Crystal  Space group  System  Method  Remark  Result
ordered Mg₀.₅Zn₀.₅Se  R3m  at 1.5 GPa  PBEsol  without LO-TO splitting  highest zone-center phonon 306 cm⁻¹
K₂AuI  Fm3̄m  -  r2SCAN  -  electron effective mass 0.43 electron masses